We ran r2SCAN+rVV10 on a neutral Ca atom on Ga's site in GaN(0001)-(2×2):H with N adatoms (1.05 nm² surface cell) (remark: the polar slab has an unscreened field) and found that its mean length of the Ca atom's bonds to the host (in the top atomic layer (a site that bears an adatom)) is 2.36 Å, its ⟨d(Ca–host)⟩ for Ca in atomic layer 3 is 2.33 Å and its mean length of the Ca atom's bonds to the host (in the fifth atomic layer) is 2.23 Å.